N8 Te1 W1 Zn6 (#6), uniaxial strain ε = +2.4% along [001] / DFT (PBEsol) / theoretical Eg (direct) 1.242 eV
lanthanum copper oxyselenide (LaCuOSe) (#129), ε_biax = +1% in the (001) plane / DFT (PBE) / theoretical Eg (direct) 1.478 eV; vs expt.: unstrained LaCuOSe (P4/nmm): band gap 2.8 eV (direct)
Ge2SbAlS5, sheet, +1.6% biaxial strain in its plane / DFT (PBEsol) / theoretical Eg (direct) 0.740 eV
Au3 Rb1 Se2 (#164), uniaxial strain ε = -0.75% along [0001] / GW (G0W0@PBE) / theoretical Eg (direct) 2.685 eV